Simulation summary

Q: What does DFT-HSE06 give for orthorhombic PbGeS2 in Pmc2_1, no. 26?
A: The theoretical lowest direct bandgap is 1.80 eV and the theoretical SOC-corrected band gap is 1.14 eV.

Task: estimate the DFT-HSE06 result for tetragonal CuGa3As2Se2 in P-4m2, no. 115.
Answer: theoretical lowest direct bandgap 1.04 eV